When atomic H coadsorbed with 11.8 preadsorbed O atoms per nm² on Ru(10-15) (1.35 nm² cell) is calculated with RPBE//rev-vdW-DF2 (remark: the same calculation in rev-vdW-DF2 missed its lab check on clean surfaces; the search may have missed a lower arrangement of the layer), the formation energy (against H2(g)) is 0.10 eV and the change in adsorption energy from the clean surface (positive if weaker) is 0.63 eV.